Computed values

* Ni3Se2(10-11) on a CaBr2(100) substrate: r2SCAN+rVV10 minimum distance across the interface d_min 2.44 Å, interfacial dipole -0.99 eV
* TbMg(100) on an AgInO2(01-12) substrate: r2SCAN+rVV10 minimum distance across the interface d_min 2.01 Å, interfacial dipole -1.45 eV
* Co2FeAl(111) on a CaF2(111) substrate: r2SCAN+rVV10 minimum distance across the interface d_min 1.91 Å, interfacial dipole 1.83 eV
* CrSi2(10-10) on a ZrSe3(001) substrate: r2SCAN+rVV10 minimum distance across the interface d_min 2.36 Å
* HfMo2(100) on a CaGeN2(001) substrate: r2SCAN+rVV10 minimum distance across the interface d_min 2.11 Å, interfacial dipole 0.74 eV
* Fm-3m Co2FeAl(110) on Fd-3m MgAl2O4(110): r2SCAN+rVV10 minimum distance across the interface d_min 1.88 Å, interfacial dipole 0.26 eV
* Fm-3m PtIn2(110) on F-43m ScPdSb(110): r2SCAN+rVV10 minimum distance across the interface d_min 2.73 Å, interfacial dipole 0.46 eV
* NdSe(100) on an Ag2BaS2(10-11) substrate: r2SCAN+rVV10 minimum distance across the interface d_min 2.77 Å, interfacial dipole -0.07 eV
* Mn3Ga(001) on an AlSb(100) substrate: r2SCAN+rVV10 minimum distance across the interface d_min 2.51 Å, interfacial dipole -0.26 eV
* CuTe(001) on a RbHgF3(100) substrate: r2SCAN+rVV10 minimum distance across the interface d_min 2.88 Å, interfacial dipole -1.05 eV
* HfTe3(001) on a Ga2Te5(121) substrate: r2SCAN+rVV10 minimum distance across the interface d_min 3.60 Å, interfacial dipole -0.20 eV
* Cu(100) on a RbGeI3(100) substrate: r2SCAN+rVV10 minimum distance across the interface d_min 2.36 Å, interfacial dipole -0.33 eV
* CoAl(110) on an AlP(110) substrate: r2SCAN+rVV10 minimum distance across the interface d_min 2.24 Å, interfacial dipole 0.71 eV
* WTe2(001) on a LuNiSb(110) substrate: r2SCAN+rVV10 minimum distance across the interface d_min 2.47 Å, interfacial dipole 0.79 eV
* Pm-3m YPt3(100) on P-3m1 CaCd2P2(10-11): r2SCAN+rVV10 minimum distance across the interface d_min 2.30 Å, interfacial dipole 1.76 eV
* I-42m V3S(101) on P2/c ScNbO4(010): r2SCAN+rVV10 minimum distance across the interface d_min 1.86 Å, interfacial dipole 0.29 eV